| Crystal | Symmetry | Case | Method | Remark | Result |
|---|---|---|---|---|---|
| interstitial Rb in organosilicate glass (SiCOH) with CH<sub>2</sub> making up a quarter of the inter-silicon bridges | - | E<sub>F</sub> at midgap | PBEsol on r²SCAN geometries | not checked against measurements; the glass is a bond-switching model | most stable charge state 1 e |
| cubic silicon | Fd-3m, no. 227 | In on Si's site at the 90° Shockley partial, Burgers vector 1/6⟨112⟩, line along ⟨110⟩, glide plane (111), core structure: glide set, with the double-period reconstruction, one defect per 15.4 Å of line | HSE06 on r²SCAN geometries | not checked against measurements | most stable charge state (at the core, Fermi level at mid-gap) -1 e; most stable charge state (in the bulk, Fermi level at mid-gap) -1 e; transition level above the bulk valence band (0/-1, at the core) 0.13 eV; transition level above the bulk valence band (0/-1, in the bulk) 0.13 eV |
| interstitial Na in amorphous InGaZnO<sub>4</sub> | - | E<sub>F</sub> at midgap | DD-PBE0 on r²SCAN geometries | not checked against measurements; a learned potential made the glass | most stable charge state 1 e |
| interstitial Ca in amorphous Si<sub>3</sub>N<sub>4</sub> | - | E<sub>F</sub> at midgap | DD-PBE0 on r²SCAN geometries | not checked against measurements; a learned potential made the glass; no lower charge was tried; the guest binds to a flaw of the glass in some cells | most stable charge state 0.00 e |